Computed values

HSE06 gives Sr2Pt2Pd2P3 (I-4m2) a density of states within about 0.2 eV of the Fermi level of 0.243 states/eV per atom.
r²SCAN predicts that IrPt (R-3m) has a density of states within about 0.2 eV of the Fermi level of 1.217 states/eV per atom and a mean Fermi velocity of 4.681 10⁵ m/s.
r²SCAN+SOC predicts that a (100)-oriented Zr3N2 surface (Immm) (thickness t = 9.8 Å) has a density of states within about 0.2 eV of the Fermi level of 0.610 states/eV per atom.
HSE06 gives a (101)-oriented Ru2ZnAl3 surface (P4/mmm) (thickness t = 11.7 Å) a density of states within about 0.2 eV of the Fermi level of 0.184 states/eV per atom.
HSE06 predicts that a (100)-oriented TaRhCoZn surface (I-4m2) (thickness t = 4.0 Å) has a density of states within about 0.2 eV of the Fermi level of 0.456 states/eV per atom.
PBEsol gives a thin film exposing the (10-10) face of Sc3RhCu2 (approximately 8 Å thick, {211} in cubic notation) a density of states within about 0.2 eV of the Fermi level of 0.853 states/eV per atom.
HSE06 predicts that a (110)-oriented SrRhAuGa2 surface (P4/nmm) (thickness t = 4.4 Å) has a density of states within about 0.2 eV of the Fermi level of 0.385 states/eV per atom.
vdW-DF2 predicts that a (101)-oriented VIr2 surface (I41/amd) (thickness t = 7.4 Å) has a density of states within about 0.2 eV of the Fermi level of 0.971 states/eV per atom and a largest spin moment on one atom of 0.000 μB.
r²SCAN+SOC predicts that a (110)-oriented Sr4Mg5La surface (P4/mmm) (thickness t = 11.5 Å) has a density of states within about 0.2 eV of the Fermi level of 1.050 states/eV per atom.
HSE03 gives a (10-10)-oriented Y3NiGa3Sn2 surface (P-62m) (thickness t = 18.7 Å) a density of states within about 0.2 eV of the Fermi level of 0.411 states/eV per atom.
PBEsol predicts that a (110)-oriented Au5Zn2 surface (C2/c) (thickness t = 9.1 Å) has a density of states within about 0.2 eV of the Fermi level of 0.321 states/eV per atom.
HSE06 predicts that a (001)-oriented BaMg2Au surface (Cmcm) (thickness t = 12.6 Å) has a density of states within about 0.2 eV of the Fermi level of 0.512 states/eV per atom.
HSE06 predicts that YCuZn (P-62m) has a density of states within about 0.2 eV of the Fermi level of 0.540 states/eV per atom.
r²SCAN+D3(BJ)-ATM gives a (11-20)-oriented YAgAl surface (P-6m2) (thickness t = 11.4 Å) (remark: doubtful: the cells may differ in a second way, such as a distortion that only some of them made, so their differences needn't come from the stated change) a density of states within about 0.2 eV of the Fermi level of 0.651 states/eV per atom.
AM05 gives La2NiGaSi2 (Imm2) a density of states within about 0.2 eV of the Fermi level of 0.709 states/eV per atom.
HSE06 gives HfIrAl2 (Cmcm) a density of states within about 0.2 eV of the Fermi level of 0.316 states/eV per atom.
HSE06 gives a (010)-oriented SrAg2GaSn surface (Imm2) (thickness t = 4.5 Å) a density of states within about 0.2 eV of the Fermi level of 0.441 states/eV per atom.
r²SCAN+SOC predicts that a (11-20)-oriented In2CuAu3Sn3 surface (P3m1) (thickness t = 4.6 Å) (remark: doubtful) has a density of states within about 0.2 eV of the Fermi level of 0.424 states/eV per atom.
rev-vdW-DF2 predicts that WRuO4 (Cmmm) has a density of states within about 0.2 eV of the Fermi level of 0.495 states/eV per atom.
PBEsol gives a (101)-oriented Zr5Al3 surface (I4/mcm) (thickness t = 12.0 Å) a density of states within about 0.2 eV of the Fermi level of 1.236 states/eV per atom.
PBEsol predicts that the (001) surface of Mo3Pd2N (P4132) (10.2 Å film) has a density of states within about 0.2 eV of the Fermi level of 0.683 states/eV per atom.
r²SCAN gives a thin film exposing the (110) face of MoMn2Al (about 8 Å thick, with indium in place of the outermost aluminum) (remark: doubtful) a density of states within about 0.2 eV of the Fermi level of 0.936 states/eV per atom, a spin polarisation near the Fermi level of 20.92 % and a largest spin moment on one atom of 2.835 μB.
r²SCAN gives a (101)-oriented BaRuP surface (P4/nmm) (thickness t = 14.9 Å) a density of states within about 0.2 eV of the Fermi level of 0.609 states/eV per atom.
r²SCAN predicts that PrCu2Si2 (I4/mmm) has a density of states within about 0.2 eV of the Fermi level of 0.624 states/eV per atom, a spin polarisation near the Fermi level of 56.63 % and a largest spin moment on one atom of 2.052 μB. In experiments on it, the ordered moment is 2.51 μB (for Pr).